| Crystal | Space group | System | Theory | Surface energy [J/m²] |
|---|---|---|---|---|
| tetragonal SrPd2Ga2 | P4/nmm, No. 129 | (104) slab | r2SCAN | 1.01 |
| cubic TaZn3 | Pm-3m, No. 221 | (211) slab | r2SCAN | 2.26 |
| tetragonal CrAu4 | I4/m, No. 87 | (301) slab | r2SCAN | 1.19 |
| tetragonal MnNiAl2 | I4/mmm, No. 139 | (103) slab | r2SCAN | 1.72 |
| orthorhombic TlHgCl3 | Pnma, No. 62 | (012) slab | r2SCAN+rVV10 | 0.29 |
| tetragonal ZrZn2Ga | P4/mmm, No. 123 | (113) slab | r2SCAN | 1.70 |
| orthorhombic BaLaAgSe3 | Cmcm, No. 63 | (011) slab | r2SCAN+rVV10 | 0.59 |
| orthorhombic TlMgCl3 | Pnma, No. 62 | (110) slab | r2SCAN+rVV10 | 0.45 |
| ordered inverse spinel Zn2SnO4 | P4_122, No. 91 | (001) slab | r2SCAN+rVV10 | 1.43 |
| La3Si | Pnma | (011) surface | r2SCAN | 0.80 |
| tetragonal ordered Ba0.5Sr0.4375Ca0.0625TiO3 | I4/mmm, No. 139 | (110) slab | r2SCAN | 1.17 |
| cubic NaLi2Bi | Fm-3m, No. 225 | (100) slab | r2SCAN+rVV10 | 0.69 |